DFT results

Calculations on PdGe (space group Cmcm) with G0W0 from r2SCAN yield a hot-electron lifetime at 2 eV (G0W0) of 14.1 fs, a λ_IMFP of electrons at an energy of 2 eV (G0W0) of 13.4 nm, a λ_IMFP of electrons at an energy of 5 eV (G0W0) of 1.8 nm, an inelastic lifetime τ of 2 eV holes in the G0W0 approximation of 12.7 fs and a hole IMFP at 2 eV (G0W0) of 4.7 nm. With G0W0 from r2SCAN, we obtain for Sc₂AsSe (space group P4/mmm) a hot-electron lifetime at 2 eV (G0W0) of 2.6 fs, a λ_IMFP of electrons at an energy of 2 eV (G0W0) of 0.6 nm, a λ_IMFP of electrons at an energy of 5 eV (G0W0) of 0.7 nm, an inelastic lifetime τ of 2 eV holes in the G0W0 approximation of 16.9 fs and a hole IMFP at 2 eV (G0W0) of 9.1 nm. With G0W0 from r2SCAN, we obtain for ZrTi₃ (space group Pmmn) (start: r²SCAN) a hot-electron lifetime at 2 eV (G0W0) of 2.6 fs, a λ_IMFP of electrons at an energy of 2 eV (G0W0) of 0.6 nm, an inelastic lifetime τ of 2 eV holes in the G0W0 approximation of 2.9 fs, a hole IMFP at 2 eV (G0W0) of 0.7 nm and a λ_IMFP of electrons at an energy of 5 eV (G0W0) of 0.3 nm. With G0W0 from r2SCAN, we obtain for Sc₂PdGa₈ (space group P4/mmm) (start: r²SCAN) a hot-electron lifetime at 2 eV (G0W0) of 12.0 fs, a λ_IMFP of electrons at an energy of 2 eV (G0W0) of 4.1 nm, an inelastic lifetime τ of 2 eV holes in the G0W0 approximation of 11.2 fs, a hole IMFP at 2 eV (G0W0) of 7.5 nm and a λ_IMFP of electrons at an energy of 5 eV (G0W0) of 1.0 nm. Calculations on NiAs-type ScTe with G0W0 from r2SCAN yield a hot-electron lifetime at 2 eV (G0W0) of 1.5 fs, a λ_IMFP of electrons at an energy of 2 eV (G0W0) of 0.4 nm, a λ_IMFP of electrons at an energy of 5 eV (G0W0) of 0.6 nm, an inelastic lifetime τ of 2 eV holes in the G0W0 approximation of 15.9 fs and a hole IMFP at 2 eV (G0W0) of 7.3 nm. With G0W0 from r2SCAN, we obtain for LiAg₂Ge (space group Fm3̄m) a hot-electron lifetime at 2 eV (G0W0) of 22.5 fs, a λ_IMFP of electrons at an energy of 2 eV (G0W0) of 14.0 nm, a λ_IMFP of electrons at an energy of 5 eV (G0W0) of 3.1 nm, an inelastic lifetime τ of 2 eV holes in the G0W0 approximation of 8.5 fs and a hole IMFP at 2 eV (G0W0) of 6.9 nm. With G0W0 from r2SCAN, we obtain for PdAuAl2 (space group Fm-3m) a hot-electron lifetime at 2 eV (G0W0) of 23.4 fs, a λ_IMFP of electrons at an energy of 2 eV (G0W0) of 21.5 nm, a λ_IMFP of electrons at an energy of 5 eV (G0W0) of 4.0 nm, an inelastic lifetime τ of 2 eV holes in the G0W0 approximation of 11.9 fs and a hole IMFP at 2 eV (G0W0) of 7.4 nm. With G0W0 from r2SCAN, we obtain for SiP2 (space group Pnnm) a hot-electron lifetime at 2 eV (G0W0) of 12.7 fs, a λ_IMFP of electrons at an energy of 2 eV (G0W0) of 9.6 nm, a λ_IMFP of electrons at an energy of 5 eV (G0W0) of 2.9 nm, an inelastic lifetime τ of 2 eV holes in the G0W0 approximation of 8.6 fs and a hole IMFP at 2 eV (G0W0) of 5.1 nm. Calculations on Sc₃AsSe (space group P2₁/m) with G0W0 from r2SCAN yield a hot-electron lifetime at 2 eV (G0W0) of 3.3 fs, a λ_IMFP of electrons at an energy of 2 eV (G0W0) of 0.6 nm, a λ_IMFP of electrons at an energy of 5 eV (G0W0) of 0.3 nm, an inelastic lifetime τ of 2 eV holes in the G0W0 approximation of 9.1 fs and a hole IMFP at 2 eV (G0W0) of 3.4 nm. Calculations on Au₃Sn₂ (space group R3̄m) with G0W0 from r2SCAN yield a hot-electron lifetime at 2 eV (G0W0) of 8.5 fs, a λ_IMFP of electrons at an energy of 2 eV (G0W0) of 11.4 nm, a λ_IMFP of electrons at an energy of 5 eV (G0W0) of 3.5 nm, an inelastic lifetime τ of 2 eV holes in the G0W0 approximation of 13.2 fs and a hole IMFP at 2 eV (G0W0) of 13.5 nm.